Calculated properties

| formula | system | method | remark | ε∞ (E ⊥ c) | electronic dielectric constant along [0001] |
|---|---|---|---|---|---|
| Mg-Hf co-doped wurtzite GaN with 12.5% Mg and 12.5% Hf on the cation sites | stress-free, one quasi-random Ga36Mg6Hf6N48 cell | HSE06 | the same calculation in r2SCAN+rVV10 missed its lab check | 5.20 | 5.41 |
| wurtzite Ga0.75Sc0.25N with In on 2.08% of the cation sites | stress-free, one quasi-random Ga35Sc12InN48 cell | r²SCAN+rVV10 | this method missed its lab check | 5.71 | 5.86 |
| ZnO (wurtzite), Mg content 33.3% of cation sites | (0001) film at -1% biaxial strain, one quasi-random Zn32Mg16O48 cell | r²SCAN+rVV10 | this method missed its lab check | 3.65 | 3.74 |
| wurtzite AlN with Ca on 12.5% of the cation sites and Sn on 12.5% of the cation sites | stress-free, one quasi-random Al36Ca6Sn6N48 cell | LDA | the same calculation in r2SCAN+rVV10 missed its lab check | 5.12 | 5.35 |
| GaN (wurtzite), Nd content 16.7% of cation sites | stress-free, one quasi-random Ga40Nd8N48 cell | PBEsol | the same calculation in r2SCAN+rVV10 missed its lab check | 6.65 | 6.74 |
| Li-Hf co-doped wurtzite AlN with 12.5% Li and 25% Hf on the cation sites | stress-free, one quasi-random Al30Hf12Li6N48 cell | r²SCAN+rVV10 | this method missed its lab check | 5.00 | 5.35 |
| Al0.83Sc0.17N (wurtzite), Gd content 2.08% of cation sites | stress-free, one quasi-random Al39Sc8GdN48 cell | r²SCAN+rVV10 | this method missed its lab check | 4.69 | 4.87 |
| GaN (wurtzite), Sc content 4.17% of cation sites | stress-free, one quasi-random Ga46Sc2N48 cell | r²SCAN+rVV10 | this method missed its lab check | 5.44 | 5.60 |